Calculated properties

When outward hopping of atomic C at the Rh(100) facet (1.7 C atoms/nm², from its most stable site up to 2.15 Å deep to that on the surface) is calculated with RPBE + harmonic transition-state theory on rescaled rev-vdW-DF2 geometries and vibrations, the log10 k (k in s⁻¹) at 200 °C is 7.5, the log10 k (k in s⁻¹) at 300 °C is 8.5 and the log10 k (k in s⁻¹) at 400 °C is 9.2.
When a Ga atom (neighbours O at 1.84, 1.85, 1.86 and 1.88 Å; nearest metal Ga at 2.87 Å; 2.15 Å from the defect) at an O vacancy (charge +2; the missing O was bonded to 4 Ga; nearest metals Ga at 2.1 Å, Ga at 2.1 Å, Ga at 2.1 Å, Ga at 2.2 Å and Ga at 3.3 Å) in amorphous ternary oxide containing indium and gallium in a mole ratio of 1 to 2 is calculated with r²SCAN ΔSCF (remark: not checked against measurements; a learned potential made the glass; without the cell's charged background, about 0.2 eV higher per unit of positive charge), the Ga 2p binding energy relative to the average for gallium in the defect-free film is 0.68 eV.